Calculated properties

compound; case; method; remark; result
bare Cu(111); "reaction [C4H9S]* + Hf(NO3)4 → NO3* + [C4H9S]Hf(NO3)3 at a full inhibitor layer of butanethiol (bound by BuSH → C4H9S* + ½ H2; 6.1 per nm²), less one molecule per cell,, 1.48 nm² cell, gas at 10 Pa"; transition-state theory on r²SCAN+rVV10; "not checked against measurements; from a constrained structure, not a true saddle; the adsorbed precursor is ionized, so this holds only at about one per cell; the products lie above the transition state; with estimated vibrations"; "log10 of the net rate per site in s⁻¹, ignoring competing reactions (150 °C) -12.7; log10 of the net rate per site in s⁻¹, ignoring competing reactions (250 °C) -9.9; log10 of the net rate per site in s⁻¹, ignoring competing reactions (350 °C) -8.3"
bare W(110); "reaction Mo(PhEt)2 → C16H19Mo* + H* (by C-H scission; Mo(PhEt)2 = bis(ethylbenzene)molybdenum) at a full inhibitor layer of butanal (bound by butanal → C4H7O* + ½ H2; 4.0 per nm²), less one molecule per cell,, 1.48 nm² cell, gas at 10 Pa"; transition-state theory on rev-vdW-DF2//r²SCAN+rVV10; "not checked against measurements; assumes that the H is carried off; with estimated vibrations"; "log10 of the net rate per site in s⁻¹, ignoring competing reactions (150 °C) 2.6; log10 of the net rate per site in s⁻¹, ignoring competing reactions (250 °C) 1.5; log10 of the net rate per site in s⁻¹, ignoring competing reactions (350 °C) 0.9"
bare Mo(110); reaction Ta(NtBu)(NMe2)3 → Ta(NtBu)(NMe2)2* + NMe2* (Ta(NtBu)(NMe2)3 = (tert-butylimido)tris(dimethylamido)tantalum), 1.12 nm² cell, gas at 10 Pa; transition-state theory on rev-vdW-DF2//r²SCAN+rVV10; "this method missed its lab check on sticking probabilities; the product can fall back, so it assumes a further step that takes 1 s"; "log10 of the net rate per site in s⁻¹, ignoring competing reactions (150 °C) 4.1; log10 of the net rate per site in s⁻¹, ignoring competing reactions (250 °C) 4.0; log10 of the net rate per site in s⁻¹, ignoring competing reactions (350 °C) 3.7; log10 of the net rate per site in s⁻¹, ignoring competing reactions (450 °C) 3.4"
a-SiO2 (4.1 OH/nm²); "reaction [C2H3O2]* + Mo(cht)(CO)3 → [C2H3O2]Mo(cht)(CO)2* + CO (Mo(cht)(CO)3 = tricarbonyl(cycloheptatriene)molybdenum) at a full inhibitor layer of acetic acid (bound by AcOH + OH* → C2H3O2* + H2O; 3.4 per nm²), less one molecule per cell,, 1.45 nm² cell, gas at 10 Pa"; transition-state theory on ωB97M-V//r²SCAN+rVV10; "not checked against measurements; an unconfirmed saddle; one patch of a glass that a learned potential made; the slab has a lower form; with estimated vibrations"; "log10 of the net rate per site in s⁻¹, ignoring competing reactions (150 °C) -11.0; log10 of the net rate per site in s⁻¹, ignoring competing reactions (250 °C) -9.1; log10 of the net rate per site in s⁻¹, ignoring competing reactions (350 °C) -7.7"
bare (100) face of TiN; reaction SiH2I2 → SiH2I* + I*, 1.16 nm² cell, gas at 10 Pa; transition-state theory on optB88-vdW//r²SCAN+rVV10; "r2SCAN+rVV10 missed its lab check on sticking probabilities; no saddle was found; the product can fall back, so it assumes a further step that takes 1 s"; "log10 of the net rate per site in s⁻¹, ignoring competing reactions (150 °C) -1.5; log10 of the net rate per site in s⁻¹, ignoring competing reactions (250 °C) -1.3; log10 of the net rate per site in s⁻¹, ignoring competing reactions (350 °C) -1.2; log10 of the net rate per site in s⁻¹, ignoring competing reactions (450 °C) -1.1"
clean Ru(0001) surface; "reaction Ru(EtCp)2 → C14H17Ru* + H* (by C-H scission; Ru(EtCp)2 = bis(ethylcyclopentadienyl)ruthenium) at a full inhibitor layer of bis(dimethylamino)dimethylsilane (bound by SiMe2(NMe2)2 → SiC6H17N2* + ½ H2; 1.9 per nm²), 1.57 nm² cell, gas at 10 Pa"; transition-state theory on rev-vdW-DF2//r²SCAN+rVV10; "not checked against measurements; an unconfirmed saddle; assumes that the H is carried off; the inhibitors move aside, over an unknown barrier; with estimated vibrations"; "log10 of the net rate per site in s⁻¹, ignoring competing reactions (150 °C) -2.6; log10 of the net rate per site in s⁻¹, ignoring competing reactions (250 °C) -2.4; log10 of the net rate per site in s⁻¹, ignoring competing reactions (350 °C) -2.2"
amorphous Al2O3 with 7.2 OH per nm²; "reaction O-H* + MoO2Cl2 → O-MoO2Cl* + HCl at a full inhibitor layer of chlorotrimethylsilane (bound by SiMe3Cl + H* → SiC3H9* + HCl; 2.7 per nm²), less one molecule per cell,, 1.11 nm² cell, gas at 10 Pa"; transition-state theory on optB88-vdW//r²SCAN+rVV10; "not checked against measurements; one patch of a glass that a learned potential made; the slab has a lower form; with estimated vibrations"; "log10 of the net rate per site in s⁻¹, ignoring competing reactions (250 °C) 0.2; log10 of the net rate per site in s⁻¹, ignoring competing reactions (400 °C) 0.0; log10 of the net rate per site in s⁻¹, ignoring competing reactions (550 °C) -0.1"
amorphous Si3N4 with surface densities of 4.3 NH2 and 4.3 NH per nm²; "reaction [C2H3O2]* + Ti(NMe2)4 → NMe2* + [C2H3O2]Ti(NMe2)3 (Ti(NMe2)4 = tetrakis(dimethylamido)titanium) at a full inhibitor layer of acetic acid (bound by AcOH + NH2* → C2H3O2* + NH3; 4.3 per nm²), less one molecule per cell,, 1.16 nm² cell, gas at 10 Pa"; transition-state theory on r²SCAN+rVV10; "not checked against measurements; its edge-sharing tetrahedra may be unusually reactive; one patch of a glass that a learned potential made; the slab has a lower form; with estimated vibrations"; "log10 of the net rate per site in s⁻¹, ignoring competing reactions (150 °C) -27.6; log10 of the net rate per site in s⁻¹, ignoring competing reactions (250 °C) -23.1; log10 of the net rate per site in s⁻¹, ignoring competing reactions (350 °C) -20.1"
a-HfO2 (6.7 OH/nm²); "reaction BuSH → SBu* + H* (by S-H scission; BuSH = butanethiol), 1.19 nm² cell, gas at 10 Pa"; transition-state theory on ωB97M-V//r²SCAN+rVV10; "r2SCAN+rVV10 missed its lab check on sticking probabilities; one patch of a glass that a learned potential made; the product can fall back, so it assumes a further step that takes 1 s; the product is barely a minimum; with estimated vibrations"; "log10 of the net rate per site in s⁻¹, ignoring competing reactions (150 °C) -4.8; log10 of the net rate per site in s⁻¹, ignoring competing reactions (250 °C) -6.6; log10 of the net rate per site in s⁻¹, ignoring competing reactions (350 °C) -7.8; log10 of the net rate per site in s⁻¹, ignoring competing reactions (450 °C) -8.7"